Compound	Symmetry	System	Theory	Remark	Result
Ba2CN2Br2	C2/m, monoclinic	neutral Ba vacancy, calculated in a cell of 28 atoms	DFT (PBEsol)	-	net magnetic moment of the simulation cell (spin only) 2 μB; largest on-site spin moment 0.216 μB
pyrite-type GeN2	Pa-3, cubic	Mg-on-Ge substitution, x_Mg = 25%	LMBJ	doubtful	net magnetic moment of the simulation cell (spin only) 2 μB
Y-Fe-Zn compound Y4FeZn3	P4/mmm, tetragonal	neutral Zn-on-Y antisite (8-fold site), calculated in a cell of 32 atoms	DFT (r2SCAN)	doubtful	net magnetic moment of the simulation cell (spin only) 7.426 μB
cadmium indate	I4_1/amd, tetragonal	Mo-on-Cd substitution, substituted fraction x = 1/4	DFT (r2SCAN)	doubtful: the moment doesn't fit the electron count, so bands are partly filled on this k-mesh	net magnetic moment of the simulation cell (spin only) 2.333 μB; largest on-site spin moment 1.287 μB
indium copper iron selenide (InCuFe2Se4)	I-42m, tetragonal	neutral native In interstitial, calculated in a cell of 32 atoms	SOGGA11	doubtful	net magnetic moment of the simulation cell (spin only) 0.330 μB; largest on-site spin moment 2.963 μB
titanium gallium fluoride (TiGaF5)	C2/c, monoclinic	La-on-Ti substitution, substituted fraction x = 1/4	HLE17	-	net magnetic moment of the simulation cell (spin only) 1 μB; largest on-site spin moment 0.542 μB
calcium iridium oxide (Ca4IrO6)	R-3c, rhombohedral	Nb-on-Ir substitution, substituted fraction x = 1/4	r2SCAN+rVV10	-	net magnetic moment of the simulation cell (spin only) 2 μB; largest on-site spin moment 0.504 μB
nickel bismuth fluoride (NiBi2F8)	-	neutral F vacancy (next to 2 Ni) in a sheet, calculated in a cell of 33 atoms	r2SCAN+rVV10	-	net magnetic moment of the simulation cell (spin only) 5 μB; largest on-site spin moment 1.745 μB
Mg2GeO4	Fd-3m	Ag substituting for Mg, 1 in 16	DFT-LDA	-	net magnetic moment of the simulation cell (spin only) 0.999 μB; largest on-site spin moment 0.406 μB
SrSiO3	Pm-3m	Cd substituting for Si, 1 in 8	DFT (PBEsol)	doubtful: the moment doesn't fit the electron count, so bands are partly filled on this k-mesh	net magnetic moment of the simulation cell (spin only) 1.482 μB; largest on-site spin moment 0.224 μB
La-Au-Bi compound LaAuBi	P6_3/mmc, hexagonal	neutral Au vacancy, calculated in a cell of 36 atoms	hybrid DFT (HSE06)	doubtful	net magnetic moment of the simulation cell (spin only) 0.000 μB; largest on-site spin moment 0.000 μB
RaB2SnO6	R-3, rhombohedral	neutral Sn vacancy, calculated in a cell of 40 atoms	r2SCAN+SOC	-	net magnetic moment of the simulation cell (spin only) 3.975 μB; largest on-site spin moment 0.436 μB; maximum magnitude of the site-projected orbital moment 0.012 μB
chalcopyrite copper aluminium diselenide	-	Ni-on-Cu substitution, substituted fraction x = 1/16	vdW-DF-C09	-	net magnetic moment of the simulation cell (spin only) 1 μB; largest on-site spin moment 0.784 μB
CaMg2Al2N4	Cm	neutral Al vacancy (site 2 of 2), 27-atom cell	DFT-LDA	-	net magnetic moment of the simulation cell (spin only) 2.937 μB; largest on-site spin moment 0.416 μB
CsH4AlO2F4	C2/c, monoclinic	neutral native H interstitial, calculated in a cell of 24 atoms	AM05	-	net magnetic moment of the simulation cell (spin only) 1 μB
gallium antimonide	-	Na-on-Ga substitution, substituted fraction x = 1/16	r2SCAN+D3(BJ)	doubtful: the moment doesn't fit the electron count, so bands are partly filled on this k-mesh	net magnetic moment of the simulation cell (spin only) 0.889 μB; largest on-site spin moment 0.070 μB
HfMoO4	I41/amd	Cr substituting for Mo, 1 in 4	DFT (PBEsol)	-	net magnetic moment of the simulation cell (spin only) 8 μB; largest on-site spin moment 2.293 μB
Sn4PtS2Se8	P3m1, trigonal	neutral Se vacancy (site 7 of 8), calculated in a cell of 45 atoms	DFT (r2SCAN)	-	net magnetic moment of the simulation cell (spin only) 0.000 μB; largest on-site spin moment 0.000 μB
zinc tin antimonide	I-42d, tetragonal	Cr-on-Sn substitution, substituted fraction x = 1/8	DFT-LDA	doubtful: the run may have ended in a false, metastable or unconverged electronic or spin state	net magnetic moment of the simulation cell (spin only) 0.000 μB; largest on-site spin moment 0.000 μB
Li2BaSiSSe3	Cm, monoclinic	Sb-on-Se substitution (site 1 of 2), substituted fraction x = 1/12	SOGGA	-	net magnetic moment of the simulation cell (spin only) 0.998 μB; largest on-site spin moment 0.242 μB
SnGe3O8	C2, monoclinic	B-on-Ge substitution (site 2 of 2), substituted fraction x = 1/6	BLYP	-	net magnetic moment of the simulation cell (spin only) 1.001 μB; largest on-site spin moment 0.343 μB
manganese gallium germanide (MnGaGe)	P4/nmm, tetragonal	Zn-on-Mn substitution, substituted fraction x = 1/8	PBEsol+SOC	doubtful: the result may owe much to the strain of another method's geometry	net magnetic moment of the simulation cell (spin only) 16.23 μB; largest on-site spin moment 2.547 μB
TiNi5Cu2	I4/mmm	neutral Ti vacancy, 32-atom cell	DFT (r2SCAN)	doubtful	net magnetic moment of the simulation cell (spin only) 5.015 μB
Ga3Al2P2As3	Cm, monoclinic	neutral Al-on-As antisite (next to 3 Al and 1 Ga), calculated in a cell of 30 atoms	DFT-LDA	doubtful: the moment doesn't fit the electron count, so bands are partly filled on this k-mesh	net magnetic moment of the simulation cell (spin only) 0.629 μB; largest on-site spin moment 0.058 μB
francium rubidium manganese fluoride (FrRbMnF6)	F-43m, cubic	neutral Fr vacancy, calculated in a cell of 36 atoms	DFT (PBEsol)	-	net magnetic moment of the simulation cell (spin only) 11 μB; largest on-site spin moment 2.285 μB
LaBiAl2O6	R3	Ti substituting for Bi, 1 in 4	TASK	-	net magnetic moment of the simulation cell (spin only) 0.999 μB; largest on-site spin moment 0.967 μB
chalcopyrite CdSiAs2	I-42d	Fe substituting for Si, 10% Fe	DFT (PBEsol)	-	net magnetic moment of the simulation cell (spin only) 2 μB; largest on-site spin moment 1.722 μB
MgGd3AlS7	P63	neutral S interstitial, 24-atom cell	N12	-	net magnetic moment of the simulation cell (spin only) 42 μB; largest on-site spin moment 6.696 μB
double perovskite CaHe2ZrF6	-	neutral Ca vacancy, calculated in a cell of 40 atoms	DFT (PBEsol)	-	net magnetic moment of the simulation cell (spin only) 2 μB
Mg2MnO3	Immm	Au substituting for Mn, 1 in 6	optPBE-vdW	-	net magnetic moment of the simulation cell (spin only) 4.001 μB; largest on-site spin moment 4.359 μB
In3Al5P8	R3m	neutral P vacancy (site 6 of 8), 48-atom cell	DFT (r2SCAN)	-	net magnetic moment of the simulation cell (spin only) 1 μB; largest on-site spin moment 0.127 μB
calcium vanadium oxide (CaV2O5)	P2_1/m, monoclinic	Bi-on-Ca substitution, substituted fraction x = 1/4	DFT (PBEsol)	doubtful: it relaxed to a cell whose proportions differ from the given one's by over 8%	net magnetic moment of the simulation cell (spin only) 0.009 μB; largest on-site spin moment 0.848 μB